DFT results

1. Ca2YAg [P4mm], (110) surface, 7.7 Å film: optB88-vdW (remark: doubtful) density of states N(E) averaged over approximately EF ± 0.2 eV 1.260 states/eV per atom
2. Mg3Ag3Zn2 [Immm]: vdW-DF-C09 theoretical band gap Eg 0.0 eV